DFT results

At the G0W0@HSE06 level, MgMo2O5 (space group Cmcm) shows a G0W0/HSE06 lowest spin-allowed direct bandgap of 2.49 eV, a CBM exchange splitting (G0W0, HSE06 starting point) of 0.00 eV, a HSE06+G0W0 band gap of 2.45 eV and an exchange splitting of the valence band maximum from G0W0 on top of HSE06 of 0.00 eV. According to G0W0@HSE06, Cu3O4Si (space group I-42m) has a G0W0/HSE06 lowest spin-allowed direct bandgap of 1.48 eV, a CBM exchange splitting (G0W0, HSE06 starting point) of 0.00 eV, a HSE06+G0W0 band gap of 1.44 eV and an exchange splitting of the valence band maximum from G0W0 on top of HSE06 of 0.00 eV. At the G0W0@HSE06 level, Cu3InO6 (space group Cmmm) shows a G0W0/HSE06 lowest spin-allowed direct bandgap of 2.24 eV, a CBM exchange splitting (G0W0, HSE06 starting point) of 0.00 eV, a HSE06+G0W0 band gap of 2.20 eV and an exchange splitting of the valence band maximum from G0W0 on top of HSE06 of 0.00 eV. At the G0W0@HSE06 level, In3MoO6 (space group P1) shows a G0W0/HSE06 lowest spin-allowed direct bandgap of 1.48 eV, a CBM exchange splitting (G0W0, HSE06 starting point) of 0.00 eV, a HSE06+G0W0 band gap of 1.41 eV and an exchange splitting of the valence band maximum from G0W0 on top of HSE06 of 0.00 eV.